Simulation summary

Compound  Case  Theory  Remark  out-of-plane IR intensity per cell [km/mol]
hydroxylated α-cristobalite SiO2(101) (single silanols, 4.9 OH/nm²)  band of the C-C stretch of CH bonded to two C and Zr (the lower in wavenumber of 2 such; one mode per cell) at the reacting site after the step O-SiMe3* + ZrCp(NMe2)3 → O-Zr(C5H5)(NMe2)2* + SiMe3(NMe2) (earlier: SiMe3(NMe2) binds at O-H and loses NMe2 as HNMe2), 1.6 nm² cell  r2SCAN+rVV10  not checked against measurements; the product may have lower forms  0.7
clean Mo(110) surface  band of the antisymmetric deformation of CH3 bonded to three Mo (mixed with the umbrella of CH3 bonded to three Mo; the lower in wavenumber of 2 such; one mode per cell) at the reacting site after the step AlMe2(OiPr) → AlMe(OiPr)* + Me*, 1.1 nm² cell  rev-vdW-DF2  not checked against measurements; the product may have lower forms  2.9